First-principles data

compound & space group & theory & mean atomic volume [Å^3/atom] \\
\hline
triclinic C$_{10}$H$_{11}$NO$_4$S & P$\bar{1}$ & r2SCAN+rVV10 & 9.8 \\
Fe2RuSi & F-43m & DFT (r2SCAN) & 12.0 \\
tetragonal Hf$_{10}$AgSb$_5$ & I422 & DFT (r2SCAN) & 21.2 \\
monoclinic C$_3$H$_3$N$_5$O$_4$ & P2$_1$/c & r2SCAN+rVV10 & 10.1 \\